Computed values

Formula  Symmetry  Theory  Remark  N(E) within ~0.2 eV of EF [states/eV per atom]
HfTe3  P4/nmm  MS2  doubtful  0.635
W2RuPt2Si4  P3m1  r²SCAN+rVV10  -  0.385
AuHfSi2  P4/nmm  PBEsol  -  0.377
Mo2Nb4W3  P-3m1  r²SCAN+SOC  -  0.553